First-principles data

MACE-MPA-0 (machine-learned potential) run on NbCoGe [Pnma] finished: volume = 14 A^3/atom
HSE06 hybrid DFT run on Hf₃Pt₂Ni [P2₁/m] finished: formation energy per atom = -1.0 eV per atom
BEEF-vdW run on TaPdPtNi [P4/nmm], SL with (m, n) = (1, 1) finished: volume = 15 A^3/atom
r²SCAN+D3(BJ) run on Ag2AlGaO4 [R-3m], 2 + 2 superlattice (remark: doubtful) finished: hole conductivity effective mass (directional harmonic mean) = 0.828 m_0
PET-OMat-S+D3(BJ) (machine-learned potential) run on Cs₂AuCuSe₂ [C2/m] finished: Voigt–Reuss–Hill shear modulus = 5.53 GPa, Hill Young's modulus EH = 14.84 GPa, νH = 0.343, polycrystalline longitudinal elastic wave velocity vl = 2.124 km/s, isotropic aggregate VS = 1.039 km/s, Debye temperature (elastic) = 104.3 K
DFT-LDA run on LaNiSnSi [Cmcm] finished: electronic density of states near the Fermi level (within about 0.4 eV) = 0.410 states/eV per atom
r2SCAN meta-GGA run on HfZrTiAlN [Pmma], 2 + 2 superlattice finished: Ti–neighbour distance averaged over the 2 closest atoms = 2.127 Å
MS-B86bl run on IrNi4 [I4/m] (remark: doubtful: it includes the strain energy of another functional's geometry) finished: formation energy per atom = 0.0 eV per atom